{"formula": "bilayer of α-In2Se3 (fourfold side up) on α-In2Se3 (fourfold side down) midway between AbBcA BaCcB and AbBcA CbAaC stacking", "case": "at +4% biaxial strain, sites lettered from the bottom, anions in capitals", "xc": "HSE06-D3(BJ) on r²SCAN+rVV10 geometries", "remark": "not checked against measurements; sensitive to the layer spacing, which this method didn't relax", "energy relative to AbBcA BaCcB stacking [meV per unit cell]": 43.55}
{"formula": "bilayer of α-In2Se3-type In2S3 (fourfold side up) on α-In2Se3-type In2S3 (fourfold side down) midway between AbBcA BaCcB and AbBcA CbAaC stacking", "case": "sites lettered from the bottom, anions in capitals", "xc": "LDA", "remark": "not checked against measurements; a layer's own planes slip at some shifts, so it may keep its form only by symmetry", "energy relative to AbBcA BaCcB stacking [meV per unit cell]": 22.70, "interlayer spacing between the facing atomic planes [Å]": 2.922}
{"formula": "bilayer of α-In2Se3-type Ga2Se3 (fourfold side up) on α-In2Se3-type Ga2Se3 (fourfold side down) midway between AbBcA BaCcB and AbBcA CbAaC stacking", "case": "sites lettered from the bottom, anions in capitals", "xc": "optB86b-vdW", "remark": "not checked against measurements; sensitive to the choice of valence shells", "energy relative to AbBcA BaCcB stacking [meV per unit cell]": 18.26, "interlayer spacing between the facing atomic planes [Å]": 3.231}
{"formula": "bilayer of α-In2Se3-type Ga2S3 (fourfold side up) on α-In2Se3-type Ga2S3 (fourfold side down) in AbBcA AcBbA stacking", "case": "sites lettered from the bottom, anions in capitals", "xc": "LDA", "remark": "not checked against measurements", "energy relative to AbBcA BaCcB stacking [meV per unit cell]": 60.52, "interlayer spacing between the facing atomic planes [Å]": 3.720}